r2SCAN+rVV10//rev-vdW-DF2 run on the reaction Si3H8* → SiH3SiH2SiH2* + H* on Ru/Si-terminated CsCl-type RuSi(110) precovered with 12.3 F per nm², 0.97 nm² cell (remark: the same calculation in rev-vdW-DF2 missed its lab check on clean surfaces' barriers; the layer has a lower arrangement that the search missed; the surface itself rearranges; counts from the reactant's rearranged layer; may include a further rebuilding of the surface) finished: energy of the transition state relative to the gas-phase reactant = -0.95 eV
RPBE//rev-vdW-DF2 run on Mo₃Si(110) surface reaction Si₂Cl₆* → SiCl₂SiCl₃* + Cl* (Si-terminated slab, 8.9 at./nm² of preadsorbed Si), surface cell area 1.35 nm² (remark: the saddle is mainly another motion than the bond's breaking) finished: energy of the transition state relative to the gas-phase reactant = 1.23 eV